Q: What does PBE0-D3(BJ)//ωB97X-D3(BJ) give for the gas-phase ion-pair formation e⁻ + V(O)Me → VMe⁺ + O⁻ + e⁻ (remark: not checked against measurements; a structure keeps a stray imaginary mode)?
A: The 0 K thermochemical limit for the reaction is 11.61 eV.

Task: estimate the ωB97M-V//ωB97X-D3(BJ) result for the gas-phase protolysis Si(CH3)3(N(CH3)2) + CH3OH → Si(CH3)2(N(CH3)2)(OCH3) + CH4.
Answer: ratio of the Eckart tunneling-corrected to the uncorrected rate constant for the highest TS at 100 °C 2, ratio of the Eckart tunneling-corrected to the uncorrected rate constant for the highest TS at 200 °C 1.5, ratio of the Eckart tunneling-corrected to the uncorrected rate constant for the highest TS at 300 °C 1.3 and ratio of the Eckart tunneling-corrected to the uncorrected rate constant for the highest TS at 400 °C 1.2

Task: estimate the RPBE result for H2O/Mo(110), clean surface (coverage 0.89 per nm², reacted: split into OH (on Mo) and H (on Mo), 1 O-H bond opened) (remark: the same calculation in r2SCAN+rVV10 missed its lab check; other products may be lower).
Answer: reactive adsorption energy from the gas (negative if exothermic) -1.46 eV

Task: estimate the r²SCAN+rVV10 result for the band of the rock of CH3 bonded to N (the highest in wavenumber of 3 such; one mode per cell) at the reacting site after the step SiMe3(NMe2) → SiMe3* + NMe2* on clean (-111) facet of m-HfO2 (1.3 nm² cell) (remark: such values missed their lab check in r2SCAN+rVV10; the product may have lower forms).
Answer: vibrational frequency in the harmonic approximation 1205 cm^-1

Task: estimate the RPBE result for a single Ru adatom at an A step (with a square microfacet), with Ag in every third site of its edge, of Ru(0001) (remark: the same calculation in r2SCAN+rVV10 missed its lab check on metal adatoms; the adatom is metastable, as it's lower once it enters or rearranges the surface; the added element's arrangement is assumed).
Answer: E_ads(step foot) relative to the gas-phase atom (negative = exothermic) -5.732 eV

Q: What does r²SCAN+rVV10 give for one NO molecule in hydrogenated amorphous silicon carbonitride (SiCN:H) with 21% H (modelled as Si46N32C26H28) (remark: not checked against measurements; the glass is a bond-switching model; the search can miss sites where the gas takes an electron or reacts; for the intact gas, which may also react with the glass; may be too low, as a cell with no path isn't counted; in some cells the gas reacts beyond the saddle)?
A: The median permeation activation energy EP (3 cells, maximum along the most favorable pathway through the glass, measured from the free gas) is 0.89 eV, the permeation barrier including zero-point energy, from the gas phase to the top of the easiest path through the glass (median over 3 cells) is 0.94 eV, the median of ETS − E_min for diffusion over 3 cells (TS: highest point of the easiest path through the glass, min: lowest-energy site) is 1.27 eV and the median ZPE-corrected diffusion barrier over 3 cells, from the most stable site to the highest point of the easiest path through the amorphous network is 1.30 eV.

Q: What does DFT-PBEsol give for the band of the Ga-N stretch of NH3 bonded to Ga (3 modes per cell) on GaN(0001) with NH2 and NH3 coadsorbed in a 3:1 ratio and occupying all top-layer Ga sites (1.0 nm² cell) (remark: not checked against measurements; the slab has an unscreened polarization field; rough, from few k-points)?
A: The per-cell infrared absorption intensity summed over x and y in the surface plane is 130 km/mol.

Task: estimate the RPBE result for the Mo monomer on a monolayer of Ru strained pseudomorphically to Cu(111) (remark: the same calculation in r2SCAN+rVV10 missed its lab check on metal adatoms; the adatom is partly embedded, or the surface buckles under it; the added element's arrangement is assumed).
Answer: atomic adsorption energy with respect to the isolated atom (negative means binding) -5.597 eV

Q: What does PBE0-D3(BJ) on r²SCAN+rVV10 geometries give for the reaction P-O + H2 → P-H + H-O of one molecule with one P-O bond in Si28B6P4O75 glass (a borophosphosilicate with Si, B and P in the atomic proportions 14:3:2) (at one 1.57 Å bond picked for a low product, with the attacked P bonded to 4 O, and the leaving O to 1 P and 1 Si at an angle of 163° to the bond) (remark: the glass is a bond-switching model; the highest of 2 saddles; the H passes by way of another atom; a higher saddle may lie on the way)?
A: The calculated Eg(Γ) at the transition state is 6.06 eV.

Task: estimate the rev-vdW-DF2 result for 4 ML WSe2 with layer sequence (AbA)(BcB)(CaC)(BcB) (sites lettered from the bottom, anions in capitals) (remark: not checked against measurements).
Answer: valence-band maximum (VBM) vs. vacuum above the slab -5.079 eV and conduction band minimum relative to the top vacuum level -3.988 eV

Task: estimate the r²SCAN+rVV10//rev-vdW-DF2 result for the reaction Ni(iPr-dad)2(g) + 2 SiH4(g) → NiSi2(s) + 4 CH3CN(g) + 4 C2H4(g) + 6 H2(g) (iPr-dad: 1,4-diisopropyl-1,4-diazabutadiene) (remark: this method missed its lab check, putting depositions too far uphill).
Answer: electronic energy of reaction 6.48 eV, reaction free energy at 200 °C with each gas at 1 bar -2.68 eV, reaction free energy at 300 °C with each gas at 1 bar -4.34 eV and reaction free energy at 400 °C with each gas at 1 bar -6.00 eV

Q: What does ωB97M-V/C-PCM//B3LYP-D4 give for Ge-Ge bond oxidation by aqueous peracetic acid (Ge cluster model GeHF2-GeH3) (3 further explicit waters, etchant at 1 mol/L, an alternative to the lowest path found, one-step oxidation) (remark: this method missed its lab check; probably too high, as this functional overestimates saddles with a long O-O bond; ωB97M-V's barriers for Ge and SiGe are far above those from measured etch rates)?
A: The activation free energy at 25 °C (largest rise from the reactants or any earlier minimum) is 129.7 kJ/mol.

Q: What does transition-state theory on HSE06-D3(BJ)//r²SCAN+rVV10 give for tetrakis(ethylmethylamido)hafnium adsorbed on amorphous Si2N2O (1.7 NH2/nm², 3.4 OH/nm², 3.4 NH/nm²) (1.18 nm² cell) (remark: not checked against measurements; crowded by its periodic images; one patch of a glass that a learned potential made; the slab has a lower form)?
A: The kB T² d ln k_des/dT for molecular desorption at 250 °C is 1.29 eV, the log10(k_des/s⁻¹) for molecular desorption at 150 °C is 7.0, the log10(k_des/s⁻¹) for molecular desorption at 250 °C is 9.9 and the log10(k_des/s⁻¹) for molecular desorption at 350 °C is 11.9.

Q: What does r²SCAN+rVV10 give for a short-circuited W(110)/ZrO2(100)/W(110) capacitor with a tetragonal (P42/nmc) film (8 cation planes thick, clamped to the polar phase's lattice, pseudocubic indices, fourfold axis in the plane along the polar phase's long axis, bcc W strained to fit the film, abrupt single-domain model, at the wider of its two interfaces) (remark: not checked against measurements)?
A: The interfacial separation (outermost film cations to first electrode plane) is 2.66 Å, the buckling Δz of the first electrode plane is 0.25 Å, the net Bader charge on the half of the electrode adjacent to the interface is 2.00 e/nm², the mean O Bader charge (outermost O sites of the film) is -1.26 e and the largest outward offset of the film's O from its terminal cation layer is 1.17 Å.

Q: What does ωB97M-V//ωB97X-D3(BJ) give for the gas-phase dissociation AlMe(OH)⁺ → Al(OH) + CH3⁺ (remark: not checked against measurements)?
A: The dissociation energy at 0 K is 4.55 eV.

Q: What does LAK on r²SCAN geometries give for an In atom (bonded to 6 O at 2.18 to 2.27 Å) in amorphous mixed oxide of indium, gallium and zinc in the atomic proportions 4:2:3 (defect-free, quenched sample 6) (remark: such values missed their lab check, which had only other elements; a learned potential made the glass)?
A: The QCC C_Q for In-115 is 114 MHz.

Q: What does rev-vdW-DF2 give for the reaction Ta((CH3)3CN)(NH3)* → Ta((CH3)3CN)* + NH3* on N-terminated ε-TaN(10-11) (remark: this method puts whole depositions too far uphill)?
A: The ΔE_rxn (species adsorbed separately) is -0.26 eV.

Q: What does r²SCAN ΔSCF give for an O atom (neighbours Ga at 1.79 Å (which has 3 O), In at 2.14 Å (5 O), In at 2.25 Å (6 O); 1.99 Å from the defect) at an O vacancy (charge +2; the missing O was bonded to 1 In and 2 Ga; nearest metals Ga at 2.2 Å, In at 2.5 Å, Ga at 2.7 Å, Ga at 3.2 Å and In at 3.7 Å) in amorphous InGaZnO4 generated with a cooling rate of 3 K/ps (remark: not checked against measurements; a learned potential made the glass; includes a lasting rearrangement of the glass; without the cell's charged background, about 0.2 eV higher per unit of positive charge)?
A: The O 1s chemical shift in binding energy, referenced to the average of all O sites in the defect-free film is 0.41 eV.

Q: What does ωB97M-V//ωB97X-D3(BJ) give for e + InCl3(PH3) → Cl + InCl2(PH3)+ + 2e (dissociative ionization, gas phase) (remark: not checked against measurements)?
A: The 0 K thermochemical limit for the reaction is 10.92 eV.

Q: What does scalar-relativistic MP2 give for an isolated pair of neutral Co and As atoms (lowest electronic state found, spin-unrestricted) (remark: less sure, as one determinant describes the pair poorly; unlike r2SCAN's)?
A: The number of unpaired electrons (nα − nβ) at r = 1 Å is 0.00.

Task: estimate the r²SCAN+rVV10 on rev-vdW-DF2 geometries result for an ordered monolayer of the thiol C4H10S (R-SH → RS* + ½ H2, R = butyl) on clean tungsten (110) surface (4.04 molecules per nm², 2 per cell) (remark: this kind of calculation missed its lab check; such changes were mostly too negative).
Answer: overlayer-induced change in work function ΔW -2.29 eV

Q: What does DFT-r2SCAN give for hydrogen interstitial (H_i) in a-In-Ga-Zn-O with In:Ga:Zn = 3:1:1 (168-atom sample no. 8) (remark: a learned potential made the glass; the activation energy is too high, to judge by measurements)?
A: The long-range diffusion barrier relative to the most stable site, q = +1 is 1.51 eV.

Task: estimate the r²SCAN+rVV10 result for one Sb adatom on free-standing monolayer h-BN with a Stone-Wales defect (where it lands from below) (remark: the atom heals the defect).
Answer: Bader partial charge of antimony 0.01 e, atomic moment of antimony by Hirshfeld analysis 0.86 Bohr magnetons, net magnetic moment (spin) 1 Bohr magnetons and nearest-neighbour Sb–N distance 2.38 Å

Q: What does DD-r²SCAN give for the Os interstitial in diamond cubic silicon (Fd-3m, #227) (in its lowest form at each charge)?
A: The principal value of the isotropic elastic dipole tensor, P, for q = 0 (positive = expansive) is 0.7 eV.

Q: What does r²SCAN on HSE06 geometries give for a N-on-O substitution in tetragonal germania (charge +2, spin 1/2, about C1 symmetry, nucleus: O with 3 Ge at 1.84 to 1.90 Å, 2.47 Å from the atom with the most spin) (remark: this charge is never the stable one)?
A: The oxygen-17 quadrupole coupling constant (QCC) is 7.56 MHz and the Voronoi atomic spin population ρ is 0.015 electrons.

Q: What does ωB97X-D3(BJ) give for the gas-phase ligand-exchange TS for MoF6 + BCl3 → MoClF5 + BCl2F (singlet path, step 1 of 2)?
A: The distance between the B and F atoms that become bonded in the reaction is 1.90 Å and the Mayer bond order of the B–F bond formed in the reaction is 0.30.

Q: What does HISS give for a Si•(Si₂O) dangling bond near the SiO2/Si0.75Ge0.25(001) interface with the Si0.75Ge0.25 held to the Si in-plane lattice (0.8 Å into the Si0.75Ge0.25 from interface 2) (remark: one site in one model; one charge is only metastable; the same calculation in HSE06 failed its lab check on Si and SiC)?
A: The ε(0/-1) − E_VBM, Si0.75Ge0.25 is 1.46 eV.

Q: What does PBE0-D3(BJ) give for the gas-phase reaction SiH3(NCO) → SiH3 + NCO (remark: not checked against measurements)?
A: The DH_298 (bond dissociation enthalpy) is 472.4 kJ/mol and the reaction entropy change at 298 K, 1 bar is 145 J/(mol K).

Task: estimate the DD-PBE0 on HSE06 geometries result for interstitial O in α-Al2O3 (R-3c) (charge +2, spin 1, about C1 symmetry, nucleus: Al with 6 O at 1.77 to 1.94 Å, 1.87 Å from the atom with the most spin) (remark: a lower, rearranged state exists; the ground state is unsure).
Answer: Voronoi atomic spin population ρ -0.002 electrons

Q: What does DFT-PBEsol give for the band of the antisymmetric Si-H stretch of SiH3 bonded to Si (one mode per cell) at the reacting site after the step SiH4(g) → SiH3* + H* (at the two atoms of one dimer (bare Si and bare Si)) on clean Si0.75Ge0.25(001)-2×1 (2.4 nm² cell) (remark: the product may have lower forms)?
A: The bond length averaged over the stretching bonds is 1.499 Å.

Q: What does DFT-r2SCAN give for Cr on Au's site in Au (Fm-3m) (remark: the same calculation in PBEsol missed its lab check)?
A: The principal value of the isotropic elastic dipole tensor, P (positive = expansive) is -1.7 eV.

Task: estimate the a collision-limit estimate on PBE0-D3(BJ) result for the gas-phase reaction Ga(NMe2)(OH)2 → Ga(OH)2 + NMe2 (remark: not checked against measurements).
Answer: log10(k∞,max/s⁻¹) at 200 °C -12.6, log10(k∞,max/s⁻¹) at 300 °C -7.1 and log10(k∞,max/s⁻¹) at 400 °C -3.3